formula & symmetry & case & theory & mean outward shift of the defect site's first shell of neighbours [Å] & largest shift of a host atom [Å] \\
\hline
Si3Ge7 & R3m & Ge_Si (q = 0) (site 3 of 3), 40-atom cell & GGA-PBEsol & 0.036 & 0.044 \\
Pb4SnS4Te & Cm & Va_Pb (q = 0) (site 1 of 4), 30-atom cell & GGA-PBEsol & 0.054 & 0.177 \\
Na2Re2AsP & P4mm & Va_Na (q = 0) (next to 1 As, 4 Na, 4 P and 4 Re), under +3% of biaxial strain in the (001) plane, 24-atom cell & GGA-PBE & -0.040 & 0.103 \\
GeSiO4 & P-421m & neutral O vacancy (next to 2 Ge and 1 Si), 24-atom cell & GGA-PBE & -0.172 & 0.623 \\
Hf3ZrO8 & I-42m & Zr_Hf (q = 0) (8-fold site), 24-atom cell & r²SCAN & 0.012 & 0.022 \\
argutite (GeO2) & - & Va_Ge (q = 0), 24-atom cell & r²SCAN & 0.076 & 0.084 \\
Sr2MgWO6 & I4/m & W_Mg (q = 0), 40-atom cell & r²SCAN & -0.055 & 0.077 \\
Y2TaNbO8 & C2 & Va_Y (q = 0) (site 1 of 2), 24-atom cell & r²SCAN & 0.164 & 0.316 \\
alpha-ThSi2-type LaSi2 & - & Va_Si (q = 0), 30-atom cell & r²SCAN & -0.082 & 0.093 \\
K2WCl6 & Fm-3m & Va_K (q = 0), 36-atom cell & GGA-PBEsol & 0.025 & 0.034 \\
In2Al3As2Sb3 & Cm & Al_In (q = 0) (next to 1 As and 3 Sb), 30-atom cell & r²SCAN & -0.131 & 0.134 \\
rutile VO2 & P42/mnm & Va_V (q = 0), 24-atom cell & GGA-PBEsol & 0.119 & 0.291 \\
fluorite-type NiSi2 & - & Va_Si (q = 0), 24-atom cell & GGA-PBEsol & 0.050 & 0.066 \\
CuAu-ordered AlGaAs2 & P-4m2 & As_Ga (q = 0), 32-atom cell & GGA-PBE & 0.129 & 0.129 \\
ferroelectric LiTaO3 & R3c & Li_Ta (q = 0), 40-atom cell & GGA-PBE & 0.099 & 0.332 \\
Sn3Ge3N8 & P-6 & Ge_Sn (q = 0), 28-atom cell & GGA-PBE & -0.157 & 0.254 \\
BaZnPF & P4/nmm & P_Zn (q = 0), 32-atom cell & GGA-PBE & -0.067 & 0.130 \\
LiGaTe2 & R3m & Va_Te (q = 0) (next to 1 Ga and 3 Li), 28-atom cell & GGA-PBEsol & -0.372 & 0.599 \\
LiAg2Al & Fm-3m & Va_Ag (q = 0), 32-atom cell & r²SCAN & -0.076 & 0.156 \\
kyawthuite (BiSbO4) & C2/c & Va_O (q = 0) (3-fold site), 36-atom cell & r²SCAN & 0.108 & 0.440 \\
Cd2STe & R3m & Te_S (q = 0), 28-atom cell & GGA-PBEsol & 0.218 & 0.242 \\
HfZrN2 & P-1 & Va_N (q = 0) (next to 2 Hf and 4 Zr), 32-atom cell & GGA-PBE & 0.045 & 0.075 \\
HfTiN2 & P2/m & Va_N (q = 0) (site 2 of 4), 24-atom cell & GGA-PBEsol & 0.056 & 0.097 \\
ScGe2SbTe5 & P3m1 & Ge_Te (q = 0) (next to 6 Ge), 36-atom cell & rev-vdW-DF2 & -0.241 & 0.277 \\